Calculated properties

## BaSc₂Sn₂O (space group P4/mmm)
r²SCAN results
⟨ε2^inter⟩ (800–2500 nm): 11

## Mg₂NiAu (space group P4/mmm)
r²SCAN results
⟨ε2^inter⟩ (800–2500 nm): 18

## Ta4W5 (space group P-3m1)
r²SCAN results
⟨ε2^inter⟩ (800–2500 nm): 30

## SrPtBi2 (space group Cmmm)
r²SCAN+rVV10 results
⟨ε2^inter⟩ (800–2500 nm): 29

## Ba₃La₃YTe₈ (space group R3̄m)
r²SCAN+rVV10 results
⟨ε2^inter⟩ (800–2500 nm): 1.6

## TiTaNiAu (space group P4mm)
r²SCAN results
⟨ε2^inter⟩ (800–2500 nm): 24

## Ag₆GaSn (space group P4/mmm)
r²SCAN results
⟨ε2^inter⟩ (800–2500 nm): 30

## rock-salt LuTe (space group Fm3̄m)
r²SCAN+rVV10 results
⟨ε2^inter⟩ (800–2500 nm): 3.8

## HfNi₆Ga (space group P4/mmm)
r²SCAN results
⟨ε2^inter⟩ (800–2500 nm): 40

## BaMgGaSn₂ (space group I4̄m2)
r²SCAN results
⟨ε2^inter⟩ (800–2500 nm): 23

## fcc Cu
r²SCAN results
⟨ε2^inter⟩ (800–2500 nm): 0.01

## ScPd6Ga (space group Cmmm)
r²SCAN results
⟨ε2^inter⟩ (800–2500 nm): 35

## MoSi2-type HfPd₂
r²SCAN results
⟨ε2^inter⟩ (800–2500 nm): 21

## Pd₄Bi (space group Imma)
r²SCAN results
⟨ε2^inter⟩ (800–2500 nm): 52

## Sc₃HfAl₈ (space group P3m1)
r²SCAN results
⟨ε2^inter⟩ (800–2500 nm): 39

## Ta₃W₅ (space group P4/mmm)
r²SCAN results
⟨ε2^inter⟩ (800–2500 nm): 32

## TbRhGe₂ (space group Immm)
r²SCAN results
⟨ε2^inter⟩ (800–2500 nm): 27

## Pd₂PtCu₃ (space group Cmmm)
r²SCAN results
⟨ε2^inter⟩ (800–2500 nm): 30

## YCo2As2 (space group I4/mmm)
r²SCAN results
⟨ε2^inter⟩ (800–2500 nm): 23

## YMgIn (space group P6₃/mmc)
r²SCAN results
⟨ε2^inter⟩ (800–2500 nm): 31

## Y₄MgPdZn₂ (space group R3̄m)
r²SCAN results
⟨ε2^inter⟩ (800–2500 nm): 33

## Sc₃MgC₄ (space group Immm)
r²SCAN results
⟨ε2^inter⟩ (800–2500 nm): 22

## Sc₂WC₂ (space group C2/c)
r²SCAN results
⟨ε2^inter⟩ (800–2500 nm): 26

## YAu₂Ge (space group Cmcm)
r²SCAN results
⟨ε2^inter⟩ (800–2500 nm): 21